1. Al2AgCuSe4 (space group I-4), 1/1 SL: PET-MAD-S 1.6 (machine-learned potential) Hill-averaged shear modulus GH 21.96 GPa, VRH Young's modulus 58.80 GPa, max. Γ phonon freq. (computed cell) 359.6 cm-1
2. SnTaC2 (space group P3m1), 4/4 SL: WC electronic DOS in a window of about ±0.4 eV centered on the Fermi energy 0.252 states/eV per atom
3. Nb4Ta2C3N3 (space group Pm), 1/1 SL: MACE-MPA-0 (machine-learned potential) average volume per atom 11.3 Å3/atom
4. NiBr2, sheet, two layers, turned 180°, Br over a deeper Br: HSE06 net magnetic moment μ 0.67 μB/atom